DFT results

PBEsol predicts that Co4Cu3 (P3m1) has a density of states N(E) averaged over approximately E_F ± 0.4 eV of 0.801 states/eV per atom, a spin polarization near E_F of -49.15 % and a largest local spin magnetic moment μ_spin of 1.643 Bohr magnetons.
MACE-MPA-0 (machine-learned potential) predicts that Ru4Pt2NiAl7 (P4mm) (+1.2% uniaxial strain along [110]) has an energy relative to the unstrained structure of 1.536 meV/atom and a tension-positive uniaxial stress of 3.003 GPa.